According to HSE06 on r2SCAN geometries, an In atom (with a share of the trapped electrons; neighbours O at 2.10, 2.17, 2.27 and 2.37 Å; nearest metal In at 2.97 Å; 1.59 Å from the defect) at an O vacancy with one H 4.1 Å away (charge -1; as H on metal; the missing O was bonded to 1 In and 2 Ga; the metals nearest to the vacant site are In at 1.6 Å, In at 1.6 Å, In at 2.9 Å, In at 3.2 Å and Ga at 3.5 Å) in amorphous In-Ga oxide (In:Ga = 2:1) (remark: such values missed their lab check, which had only other elements; a learned potential made the glass; metals trap two of the electrons, and in HSE06 such forms are almost never as stable as charge +1) has a C_Q(¹¹⁵In) of 184 MHz and a quadrupolar asymmetry of 0.29.